1. monoclinic hafnium oxide in P21/c, Sc_Hf-Sn_Hf associate, charge 0, spin 1/2, about C1 symmetry, nucleus: Hf with 7 O at 2.03 to 2.21 Å, 2.14 Å from the atom with the most spin: PBEsol on HSE06 geometries (remark: the isotropic part lacks core polarization) ¹⁷⁷Hf Fermi contact hyperfine interaction -13.0 MHz, ¹⁷⁷Hf dipolar HFC A_dip (A∥ = A_iso + 2A_dip) -0.40 MHz
2. the reaction MoO2(acac)2* → MoO2(CH3C(O)CC(CH3)O)(acac)* + H* on Mo(110) precovered with 4.6 H per nm², 1.75 nm² cell, acac: acetylacetonate: optB88-vdW//rev-vdW-DF2 (remark: the same calculation in rev-vdW-DF2 missed its lab check on clean surfaces' barriers) transition-state energy referenced to the vapour-phase reactant -5.11 eV, ΔE_a,app (covered − clean), with gas-phase reference states 0.16 eV